{"compound": "InGaZnO₄ in the amorphous state", "system": "Zn atom (bonded to 4 O at 1.87 to 2.14 Å), sample 3, generated by quenching, no defect introduced", "method": "DFT-r2SCAN", "remark": "such values missed their lab check; a learned potential made the glass", "⁶⁷Zn quadrupole coupling constant (C_Q) [MHz]": -26.0, "EFG asymmetry parameter η": 0.83}
{"compound": "SiCl/t-MoSi₂(112), Si-terminated surface", "system": "surface cell area 1.24 nm²", "method": "RPBE//rev-vdW-DF2", "remark": "not checked against measurements; the surface itself rearranges", "Ē_f per adsorbate (θ = 3.2 nm⁻², zero of energy: SiH₄(g), HCl(g), H₂(g)) [eV]": -0.80, "Ē_f per adsorbate (θ = 8.1 nm⁻², zero of energy: SiH₄(g), HCl(g), H₂(g)) [eV]": -0.54}
{"compound": "α-cristobalite SiO₂(101) with 4.9 Q³ silanols/nm²", "system": "Hf atom (in Br3Hf; bonded to 3 Br, and to 2 O of the surface) of the adsorbed product of the step O-H* + HfBr4 → O-HfBr3* + HBr, surface concentration Γ = 0.61 nm⁻²", "method": "PBEsol ΔSCF on r2SCAN+rVV10 geometries", "remark": "its lab check passed, but had no case like this; its calibration, in a metal, may not carry over; the product may have lower forms; less sure for a transition metal in a compound", "Hf 4f7/2 BE (vs. E_vac of the adsorbate-free surface, one-point calibration to experiment) [eV]": 22.68}
{"compound": "H transfer from adsorbed HCN to the Ni/Si-terminated NiSi(010) surface (unit cell with b < a < c) to give CN* and H*", "method": "harmonic transition-state theory on r2SCAN+rVV10//rev-vdW-DF2", "remark": "the same calculation in rev-vdW-DF2 missed its lab check on barriers; the surface itself rearranges", "lg(k_fwd/s⁻¹) at 200 °C": 1.2, "lg(k_fwd/s⁻¹) at 300 °C": 3.4, "lg(k_fwd/s⁻¹) at 400 °C": 4.9, "log10(k_rev/s⁻¹) at 300 °C, per site at unit coverages": 3.3, "log10 of the fraction of gas-phase collisions with the surface that lead to reaction at 300 °C": 0.0}
{"compound": "monoclinic Ga₂O₃", "system": "interstitial gallium (Gaᵢ), overall spin moment 0 μB when the defect charge is +3, 1 μB when it is +2", "method": "DD-r2SCAN", "remark": "one charge is never the lowest (negative U); from an extrapolated curve; such barriers missed their lab check, and real ones can be far lower", "classical barrier for electron capture at charge state +3 (configuration-coordinate diagram) [eV]": 0.02, "Marcus barrier for conduction-band electron capture by the +3 charge state [eV]": 0.03}
{"compound": "AlSb", "space_group": "F4̄3m, #216", "system": "substitutional arsenic impurity at the antimony site (As_Sb), charge-neutral", "method": "DFT-HSE06", "onsite force constant Φii of the arsenic atom along any direction [eV/Å²]": 9.4}
{"compound": "CO₂ adsorbate on the Al/Rh-terminated RhAl(110) facet", "method": "r2SCAN+rVV10//rev-vdW-DF2", "remark": "the same calculation in rev-vdW-DF2 missed its lab check on binding energies", "adsorption free energy in the harmonic approximation at 200 °C and 10 Pa [eV]": 0.62, "adsorption free energy in the harmonic approximation at 300 °C and 10 Pa [eV]": 0.87, "adsorption free energy in the harmonic approximation at 400 °C and 10 Pa [eV]": 1.11}
{"compound": "AlIn₃As₄", "space_group": "P4̄3m, #215", "system": "nickel in an interstitial position (Niᵢ), chemically ordered alloy, elemental reservoirs (Δμi = 0 for all species)", "method": "DFT-HSE06", "remark": "a lower state may be missing; a hybrid suits this metal reservoir poorly; not checked against measurements", "defect formation energy E^f for a mid-gap Fermi level [eV]": 0.74, "most stable charge state with the Fermi level at midgap [e]": 1, "defect formation energy ΔHD,q (q = +1, EF = EV) [eV]": 0.22, "defect formation energy ΔHD,q (q = 0, EF = EV) [eV]": 1.19}
{"compound": "pristine Cu(111)", "system": "reaction RuO4 → RuO3* + O* at a full inhibitor layer of pyrrole (bound by pyrrole → C4H4N* + ½ H2; 4.0 per nm²), 1.48 nm² supercell", "method": "optB88-vdW//r2SCAN+rVV10", "remark": "not checked against measurements; the inhibitors move aside, over an unknown barrier", "ΔE_rxn (separated reactants → adsorbed products) [eV]": -1.85}
{"compound": "Ru(0001), with a full layer of H in fcc hollows", "system": "C atom (in C2H5O; bonded to 3 H and C) of reacted MeCHO (turned into C2H5O (with H from the slab, on Ru)), coverage 0.99 per nm²", "method": "r2SCAN ΔSCF on r2SCAN+rVV10 geometries", "remark": "other products may be lower; the hole is probably overscreened in this small cell", "C 1s binding energy (referenced to the Fermi level, calibrated to one measured line) [eV]": 284.88}
{"compound": "Ir₂LaAs₂", "space_group": "P4/nmm, #129", "system": "r2SCAN-relaxed structure", "method": "r2SCAN+SOC + Boltzmann transport with a constant mean free path", "remark": "the same calculation in r2SCAN missed its lab check", "apparent carrier concentration from the magnitude of the mean Hall coefficient at 295 K [×10²² cm⁻³]": 2.34, "μH(295 K) per nm of mean free path [cm2/V·s]": 1.27}
{"compound": "electron-induced dipolar dissociation of gaseous SnFI into F⁻ and SnI⁺", "method": "ωB97M-V//ωB97X-D3(BJ)", "remark": "not checked against measurements", "thermodynamic threshold energy at 0 K [eV]": 8.64}
{"compound": "amorphous In-Ga-Zn oxide (In:Ga:Zn = 2:1:2)", "system": "In atom (bonded to 5 O; 3.92 Å from the defect) at interstitial H (charge -1; as H on metal; nearest metals Ga at 1.7 Å, In at 1.9 Å, In at 3.0 Å, Ga at 3.0 Å and In at 3.2 Å)", "method": "DFT-r2SCAN", "remark": "such values missed their lab check, which had only other elements; a learned potential made the glass; usually not the lowest form at this charge", "¹¹⁵In C_Q [MHz]": 260, "EFG asymmetry parameter η": 0.71}
{"compound": "isolated neutral Cs–Cs diatomic system", "system": "lowest electronic state found, interaction energy divided by the bare nuclear Coulomb repulsion", "method": "scalar-relativistic r2SCAN", "remark": "not checked against measurements", "φ(r = 1.4 Å)": 0.00314, "φ(r = 1.5 Å)": 0.00249, "φ(r = 1.6 Å)": 0.00199, "φ(r = 1.8 Å)": 0.00123, "φ(r = 2 Å)": 0.000753, "φ(r = 2.2 Å)": 0.000461}
{"compound": "amorphous HfO₂ with 6.7 OH/nm²", "system": "reaction [C4H10O3P]H* + Hf(OtBu)4 → [C4H10O3P]Hf(OtBu)3* + tBuOH (Hf(OtBu)4 = tetrakis(tert-butoxo)hafnium) at a full inhibitor layer of butylphosphonic acid (bound by BuPO3H2 + OH* → PC4H10O3* + H2O; 3.3 per nm²), 1.19 nm² supercell", "method": "r2SCAN+rVV10", "remark": "not checked against measurements; crowded by its periodic images; one patch of a glass that a learned potential made", "activation barrier from the adsorbed state [eV]": 1.27}
{"compound": "reaction TiBr4* + SiCl3* → TiBr3* + SiBrCl3* on Si/Ti-terminated C54-TiSi2(131) (axes a < b < c)", "method": "harmonic transition-state theory on RPBE//rev-vdW-DF2", "remark": "close to its periodic image, so may depend on the cell's size; further bonds break past the saddle", "log₁₀(k1/s⁻¹), forward step, per site with θ = 1 for each adsorbed reactant, T = 200 °C": -2.2, "log₁₀(k1/s⁻¹), forward step, per site with θ = 1 for each adsorbed reactant, T = 300 °C": 0.4, "log₁₀(k1/s⁻¹), forward step, per site with θ = 1 for each adsorbed reactant, T = 400 °C": 2.1, "log10(k_rev/s⁻¹) at 300 °C, per site at unit coverages": 8.3}
{"compound": "bulk solid W₂(O₂CCF₃)₄", "system": "molecules joined by long bonds, space group P-1, 1 formula unit per primitive cell, hypothetical packing copied from the Mo analogue", "method": "rev-vdW-DF2", "remark": "this method missed its lab check on differences between like compounds; melting and decomposition are ignored; this method overstates metal-organics' vapor pressures, on average over tenfold; a very soft mode may overstate the entropy and pressure; this functional's sublimation energies depend on the pseudopotentials", "log10 VP (Pa, 25 °C)": -2.0, "log10 VP (Pa, 50 °C)": -0.4, "log10 VP (Pa, 100 °C)": 2.2, "log10 VP (Pa, 150 °C)": 4.2, "T_sub at a vapor pressure of 1 Torr [K]": 371}
{"compound": "Si(110) terminated with 1 ML H (one per top Si atom) and carrying an extra 4.8 H/nm²", "system": "1.25 nm² surface cell", "method": "r2SCAN+rVV10", "remark": "a rebuilt layer, which a real surface needn't reach", "mean net atomic charge (Bader) of added H with 1 Si neighbours [e]": -0.67, "average H–Si bond length of added H bonded to 1 Si [Å]": 1.488}
{"compound": "isolated system of one neutral argon atom and one neutral tantalum atom", "system": "lowest electronic state found, interaction energy divided by the bare nuclear Coulomb repulsion", "method": "scalar-relativistic r2SCAN", "remark": "not checked against measurements; lacks spin-orbit coupling, which matters here", "φ(r = 1.6 Å)": 0.00110, "φ(r = 1.8 Å)": 0.000556, "φ(r = 2 Å)": 0.000271, "φ(r = 2.2 Å)": 0.000133, "φ(r = 2.4 Å)": 7.04e-05, "φ(r = 2.6 Å)": 4.08e-05}
{"compound": "In-Ga-Zn oxide (amorphous, 10:1:1 metal atomic ratio)", "system": "In atom (bonded to 5 O at 2.07 to 2.29 Å), sample 4, generated by quenching, no defect introduced", "method": "DFT-r2SCAN", "remark": "such values missed their lab check, which had only other elements; a learned potential made the glass", "¹¹⁵In C_Q [MHz]": -273, "EFG asymmetry parameter η": 0.36}
{"compound": "isolated system of one neutral scandium atom and one neutral bismuth atom", "system": "lowest-energy state found, with respect to the isolated atoms", "method": "scalar-relativistic r2SCAN", "remark": "not checked against measurements; lacks spin-orbit coupling, which matters here", "interatomic potential at 1.1 Å [eV]": 136.0, "interatomic potential at 1.2 Å [eV]": 92.89, "interatomic potential at 1.3 Å [eV]": 63.58, "interatomic potential at 1.4 Å [eV]": 42.99, "interatomic potential at 1.5 Å [eV]": 29.07, "interatomic potential at 1.6 Å [eV]": 19.66}
{"compound": "2H-WS₂", "system": "substitutional potassium impurity at the tungsten site (K_W)", "method": "r2SCAN+rVV10", "shortest K–S separation, defect charge 0 [Å]": 2.58, "K dopant offset from the lattice site at q = 0 [Å]": 0.48}
{"compound": "shorted KNbO₃-based FeCAP (P4mm phase, (001) orientation) with Pt(001) electrodes", "system": "17 cation planes thick, ending in NbO2, fcc Pt strained to fit the film, abrupt single-domain model, at the interface that the polarization points away from", "method": "r2SCAN+rVV10", "remark": "not checked against measurements", "d(outermost film cations–first electrode plane) [Å]": 2.20, "out-of-plane buckling of the electrode's atomic layer adjacent to the film [Å]": 0.00, "Bader charge per unit area of the electrode half nearer the interface [e/nm²]": -0.46, "average net Bader charge of the outermost O in the film [e]": -1.14, "max. height of film O above the film's terminating cation layer [Å]": 0.01}
{"compound": "LiIr3", "space_group": "Imm2", "system": "r2SCAN structure, axes a < c < b", "method": "DFT-r2SCAN", "specific Sharvin conductance, (111) plane [×10¹⁵ S/m²]": 1.10}